Calculated properties

formula	system	theory	largest Br-B-N angle [degrees]
gaseous BBr3(NCMe)⁺	doublet, cation of: (acetonitrile)tribromoboron	ωB97X-D3(BJ)	112
gaseous BBr3(py)⁺	doublet, cation of: tribromo(pyridine)boron	ωB97X-D3(BJ)	117